{"compound": "aminophenazone", "space_group": "Cc, #9", "method": "r2SCAN+rVV10", "elastic stiffness C46 [GPa]": -0.7}
{"compound": "Sn2TiSc3N2", "space_group": "P3m1, #156", "method": "r²SCAN", "elastic stiffness C11 [GPa]": 239, "elastic stiffness C12 [GPa]": 73.5, "elastic stiffness C13 [GPa]": 62.3, "elastic stiffness C33 [GPa]": 255, "elastic stiffness C44 [GPa]": 81.0, "elastic stiffness C14 [GPa]": 2.0}
{"compound": "EuMnO3", "space_group": "Pnma", "method": "r2SCAN+U", "elastic stiffness C11 [GPa]": 238, "elastic stiffness C12 [GPa]": 130, "elastic stiffness C13 [GPa]": 119, "elastic stiffness C22 [GPa]": 276, "elastic stiffness C23 [GPa]": 150, "elastic stiffness C33 [GPa]": 287}
{"compound": "AuRhZr6", "space_group": "Pm-3, #200", "method": "r²SCAN", "remark": "elastically unstable", "elastic stiffness C11 [GPa]": 194, "elastic stiffness C12 [GPa]": 90.2, "elastic stiffness C44 [GPa]": -7.0}